crystal  symmetry  case  theory  remark  result
ordered Cs$_{0.25}$K$_{0.25}$Na$_{0.5}$CdP  I4mm  -  N12  -  mean electron mass 0.11 electron masses
Co-Cu-In-Bi compound Co$_3$CuInBi  P3m1  -  WC  -  density of states within about 0.2 eV of the Fermi level 0.816 states/eV per atom; spin polarisation near the Fermi level 4.82 %; largest spin moment on one atom 0.595 μB
NaMg2AlSeS3  Cm  +1% biaxial strain in the (010) plane  DFT-HSE06  -  mean electron mass 0.27 electron masses
La$_2$YLuO$_6$ (lanthanum yttrium lutetium oxide)  Pm  -  DFT-PBEsol  -  mean electron mass 1.23 electron masses
BiInCs2I6  No. 146  -  DFT-HSE06  -  volume 50.2 Å³ per atom
Ta-Mo compound TaMo$_8$  I4/mmm  biaxially strained by +1% in the (100) plane  SevenNet-0 (machine-learned potential)  -  volume 16.3 Å³ per atom
Ti-Ru-Pt compound Ti$_3$Ru$_2$Pt  P4/mmm  -  MACE-MPA-0 (machine-learned potential)  without LO-TO splitting  top optical phonon 276 cm⁻¹
V$_4$TiC$_5$ (vanadium titanium carbide)  R$\bar{3}$m  biaxially strained by -2% in the (0001) plane  DFT-r2SCAN  -  strain normal to the (0001) plane 1.132 %
Rb2CuRhF6  Fm-3m  -  PET-MAD-S 1.6+D3(BJ) (machine-learned potential)  -  shear modulus (Hill average) 17.79 GPa; Young's modulus (Hill average) 49.42 GPa; elastic constant C11 87.19 GPa; elastic constant C12 68.03 GPa; elastic constant C44 26.89 GPa; Poisson's ratio (Hill average) 0.389
Cr$_5$B$_3$ (chromium boride)  I4/mcm  biaxially strained by +0.75% in the (001) plane  DFT-r2SCAN  -  density of states within about 0.4 eV of the Fermi level 0.755 states/eV per atom; energy relative to the unstrained cell 2.011 meV/atom; mean in-plane stress, positive in tension 4.712 GPa
rock-salt ZnTe  Fm-3m  -  DFT-PBEsol  doubtful  mean Fermi velocity 6.795 10⁵ m/s
Li3TaS3Te  R3m  -  DFT-PBEsol  -  computed smallest direct gap 2.862 eV
LaO$_8$RuSr$_3$Zn  Amm2  +1.6% biaxial strain parallel to (100), zero out-of-plane strain  DFT-PBEsol  -  largest spin moment on one atom 1.419 μB; energy relative to the unstrained cell 5.718 meV/atom; mean in-plane stress, positive in tension 4.365 GPa
Co-Pt-Pd compound Co$_6$PtPd  Cm  -  EAM (force field)  without LO-TO splitting  top optical phonon 280 cm⁻¹
Mn$_2$C (manganese carbide)  Pnnm  90° spin spiral  DFT (LDA)  doubtful  volume 8.8 Å³ per atom
Ti6ZnSn  P4/mmm  -3% uniaxial strain along [001]  MACE-MPA-0 (machine-learned potential)  -  volume 17.0 Å³ per atom